Computed values

| Crystal | Case | Theory | Remark | Initial-state O 1s binding-energy shift (relative to its element's mean in the defect-free film) [eV] | Initial-state O 1s binding-energy shift (relative to the same atom without the defect) [eV] |
|---|---|---|---|---|---|
| amorphous Ga-Zn mixed oxide with a molar Ga-to-Zn ratio of 1:5 | O atom (bonded to 3 Zn; to 4 Zn without the defect; 3.19 Å from the defect) at an O vacancy (charge +2; the missing O was bonded to 4 Zn; nearest metals Zn at 2.4 Å, Zn at 2.5 Å, Zn at 2.5 Å, Zn at 2.7 Å and Zn at 3.6 Å) | r²SCAN | not checked against measurements; a learned potential made the glass; without the cell's charged background, about 0.2 eV higher per unit of positive charge; with the core hole its sign may differ | 0.07 | 0.07 |